First-principles data

BiBr<sub>3</sub>Cl<sub>3</sub>Li<sub>2</sub>Rb in P1, ε<sub>biax</sub> = -1% in the (100) plane by PET-MAD-S 1.6 (machine-learned potential) => volume 32 Å³ per atom
RbScGeCl6 in P312 by mBEEF => volume 32 Å³ per atom
Cs<sub>2</sub>P<sub>2</sub>Si in Ibam by PBEsol => E<sub>f</sub> -0.5 eV per atom
CMo<sub>2</sub>NTa<sub>2</sub> in Imm2 by PBEsol => frequency of the lowest Γ-point optical mode (negative values denote imaginary frequencies) 151.0 cm-1, λ<sub>e</sub>-ph 0.498, electron MFP at 300 K 4.603 nm